PET-OMat-S (machine-learned potential) run on rutile-type O2Si finished: energy per atom referenced to the P3221 structure = 185.9 meV/atom